Simulation summary

According to TASK, a Si vacancy with N in place of C beside it near the interface of SiO2 on the polar faces of 4H-SiC (distance from interface 1 3.2 Å, within 4H-SiC, (0001) Si-face in contact with SiO2) (remark: one site in one model; shallow levels aren't counted; a broken-symmetry spin state) has a most stable defect charge state at the valence-band edge of 4H-SiC of 0.00 e and a stable charge q for a Fermi energy at the 4H-SiC conduction-band edge of -3 e.